Calculated properties

We ran r²SCAN+rVV10 on the band of the Si-H stretch of SiH bonded to two N and O (one mode per cell) at the reacting site after the step Hf-O-H* + SiH(NMe2)3 → Hf-O-SiH(NMe2)2* + HNMe2 (earlier: HfCl4 binds at O-H and loses Cl as HCl, then H2O replaces the grafted group's Cl with OH, releasing HCl (three times)) on α-cristobalite SiO2(101) with 4.9 single silanols per nm² (1.6 nm² cell) (remark: the product may have lower forms) and found that its mean bond length ⟨r⟩ of the stretching bonds is 1.480 Å and its Cartesian force constant of the bonded pair projected onto the bond axis is 16.4 eV/Å².